compound, symmetry, functional, result
CoReVTi3O, I4_1md, DFT-r2SCAN, volumetric mass density 8.29 g cm⁻³; cohesive energy of the solid 5.86 eV per atom; DOS at EF 0.683 per eV per atom
Al3MoZr2, P4/mmm, DFT-r2SCAN, shear modulus G 57 GPa; Young's modulus E 147 GPa